| compound | space group | system | functional | result |
|---|---|---|---|---|
| tetragonal Tl2CdSnSe4 | I-42m | temperature: 300, doping: 20 | r2SCAN | conductivity effective mass at an electron concentration of 10²⁰ cm⁻³ and 300 K 0.57 m_e; complexity factor (n-type, 10²⁰ carriers/cm³, 300 K) 1.1; doping-optimised n-type power factor along the most favourable axis at 300 K for a 10 fs scattering time 4.7 μW/(cm K²); p-type conductivity mass at 300 K and a doping level of 10²⁰ cm⁻³ 0.55 m_e; Nv*K* for holes (p = 10²⁰ cm⁻³, T = 300 K) 1.1; best-axis power factor S²σ at optimal hole doping at 300 K for a relaxation time of 10 fs 4.8 μW/(cm K²) |
| rhombohedral FrCs4AgBi2 | R-3m | temperature: 300, doping: 20 | r2SCAN with spin-orbit coupling | conductivity effective mass at an electron concentration of 10²⁰ cm⁻³ and 300 K 0.24 m_e; maximum n-type power factor at 300 K (τ = 10 fs) 1.6 μW/(cm K²); doping-optimised n-type power factor along the most favourable axis at 300 K for a 10 fs scattering time 1.6 μW/(cm K²); p-type conductivity mass at 300 K and a doping level of 10²⁰ cm⁻³ 1.40 m_e; peak thermoelectric power factor (PF) for holes at 300 K with a constant relaxation time of 10 fs 13.1 μW/(cm K²); best-axis power factor S²σ at optimal hole doping at 300 K for a relaxation time of 10 fs 23.1 μW/(cm K²) |